Simulation summary

| crystal | case | method | remark | harm. freq. [cm⁻¹] |
|---|---|---|---|---|
| hydroxylated α-cristobalite SiO$_2$(101) (single silanols, 4.9 OH/nm²) | loss peak (mostly the O-H stretch of OH bonded to Hf; the lower in wavenumber of 2 such) in the infrared difference spectrum (after less before, reacting groups only, field normal to the surface, 20 cm-1 line width) of the step Hf-O-H* + Zr(NMe2)4 → Hf-O-Zr(NMe2)3* + HNMe2 (earlier: HfCl4 binds at O-H and loses Cl as HCl, then H2O replaces the grafted group's Cl with OH, releasing HCl (three times)), cell area 1.6 nm² | r2SCAN+rVV10 | such values missed their lab check in r2SCAN+rVV10; the product may have lower forms | 3807 |